4H-SiC, C interstitial (C_i), 4H polytype, charge +1, spin 1/2, about C1 symmetry, nucleus: C with 1 C at 1.31 Å and 2 Si at 1.82 to 1.83 Å, part of the defect and with the most spin by r²SCAN on HSE06 geometries → site spin magnetisation (Voronoi-cell integration) 0.460 electrons
hexagonal La2O3 (space group P-3m1), O interstitial (O_i), charge -1, spin 1/2, about C2h symmetry, nucleus: La with 7 O at 2.35 to 2.72 Å, 4.82 Å from the atom with the most spin, mean of 2 alike by PBEsol on HSE06 geometries (remark: this charge is never the stable one) → site spin magnetisation (Voronoi-cell integration) 0.010 electrons
zincblende InP, vacancy–vacancy defect pair (V_P–V_In), charge -1, spin 1/2, about C3v symmetry, nucleus: P with 4 In at 2.56 Å, 6.33 Å from the atom with the most spin, mean of 3 alike by HSE06 (remark: this charge is never the stable one) → site spin magnetisation (Voronoi-cell integration) 0.007 electrons, net s-electron spin within the atom's projector augmented-wave sphere 0.001 electrons, spin-up minus spin-down p occupation in the atom's PAW sphere 0.003 electrons
diamond cubic Si, substitutional Au (Au_Si), charge 0, spin 1/2, about C1 symmetry, nucleus: Au with 4 Si at 2.38 to 2.44 Å, part of the defect, 2.44 Å from the atom with the most spin by r²SCAN on HSE06 geometries (remark: not the lowest state that a search found; the ground state is unsure) → site spin magnetisation (Voronoi-cell integration) 0.164 electrons
wurtzite ZnO (space group P63mc), Cu on Zn's site next to a vacancy of Zn, charge 0, spin 3/2, about C1 symmetry, nucleus: Cu with 4 O at 1.82 to 1.94 Å, part of the defect and with the most spin by PBEsol on HSE06 geometries (remark: another electronic state than HSE06's; sensitive to the k-mesh) → site spin magnetisation (Voronoi-cell integration) 0.795 electrons
zincblende Si0.5Ge0.5, Fe in an interstitial position (Fe_i), an ordered alloy, charge +1, spin 3/2, about C3v symmetry, nucleus: Si with 4 Ge at 2.38 to 2.44 Å and 1 Fe at 2.50 Å, 2.5 Å from the atom with the most spin by HSE06 → site spin magnetisation (Voronoi-cell integration) 0.004 electrons, net s-electron spin within the atom's projector augmented-wave sphere -0.002 electrons, spin-up minus spin-down p occupation in the atom's PAW sphere -0.002 electrons, integrated d spin density inside the atomic PAW sphere 0.003 electrons
β-Si3N4 (space group P63/m), Ti on the Si site (Ti_Si), charge -2, spin 1, about Cs symmetry, nucleus: Ti with 5 N at 1.96 to 2.67 Å, part of the defect and with the most spin by HSE06 → site spin magnetisation (Voronoi-cell integration) 1.469 electrons, net s-electron spin within the atom's projector augmented-wave sphere 0.011 electrons, spin-up minus spin-down p occupation in the atom's PAW sphere 0.015 electrons, integrated d spin density inside the atomic PAW sphere 1.347 electrons
HfSiO4 (space group I41/amd), vacancy of O, charge -1, spin 1/2, about Cs symmetry, nucleus: Hf with 7 O at 2.11 to 2.26 Å, 3.36 Å from the atom with the most spin by HSE06 (remark: this charge is never the stable one) → site spin magnetisation (Voronoi-cell integration) 0.224 electrons, net s-electron spin within the atom's projector augmented-wave sphere 0.003 electrons, spin-up minus spin-down p occupation in the atom's PAW sphere 0.005 electrons, integrated d spin density inside the atomic PAW sphere 0.167 electrons
m-HfO2, Ni on the Hf site (Ni_Hf), charge +2, spin 1, about C1 symmetry, nucleus: Hf with 7 O at 2.01 to 2.28 Å, 4.04 Å from the atom with the most spin by HSE06 (remark: a lower, rearranged state exists) → site spin magnetisation (Voronoi-cell integration) -0.013 electrons, net s-electron spin within the atom's projector augmented-wave sphere -0.001 electrons, spin-up minus spin-down p occupation in the atom's PAW sphere -0.001 electrons, integrated d spin density inside the atomic PAW sphere -0.012 electrons
rutile SnO2 (space group P42/mnm), N on the O site (N_O), charge +3, spin 1, about C1 symmetry, nucleus: Sn with 6 O at 1.98 to 2.31 Å, 2.99 Å from the atom with the most spin by DD-PBE0 on HSE06 geometries (remark: this charge is never the stable one) → site spin magnetisation (Voronoi-cell integration) 0.012 electrons
alpha-quartz SiO2 (space group P3221), C–C defect pair (C_O–C_O), charge -1, spin 1/2, about C1 symmetry, nucleus: Si with 3 O at 1.63 to 1.66 Å and 1 C at 1.81 Å, 1.81 Å from the atom with the most spin by r²SCAN on HSE06 geometries → site spin magnetisation (Voronoi-cell integration) 0.044 electrons
cubic GaAs, As vacancy (V_As), charge +2, spin 1/2, about C3v symmetry, nucleus: As with 4 Ga at 2.45 to 2.46 Å, 6.02 Å from the atom with the most spin, mean of 3 alike by r²SCAN on HSE06 geometries (remark: this charge is never the stable one) → site spin magnetisation (Voronoi-cell integration) 0.008 electrons
sinoite (Si2N2O), Zn on the Si site (Zn_Si), charge -1, spin 1/2, about C1 symmetry, nucleus: Si with 1 O at 1.62 Å and 3 N at 1.71 to 1.73 Å, 1.73 Å from the atom with the most spin, the lower in isotropic coupling's size of 2 such by HSE06 → site spin magnetisation (Voronoi-cell integration) 0.005 electrons, net s-electron spin within the atom's projector augmented-wave sphere -0.003 electrons, spin-up minus spin-down p occupation in the atom's PAW sphere -0.007 electrons, integrated d spin density inside the atomic PAW sphere 0.007 electrons
monoclinic ZrO2 (space group P21/c), Cu on Zr's site, charge -2, spin 1/2, about C1 symmetry, nucleus: Zr with 7 O at 1.99 to 2.29 Å, 3.75 Å from the atom with the most spin by r²SCAN on HSE06 geometries → site spin magnetisation (Voronoi-cell integration) 0.007 electrons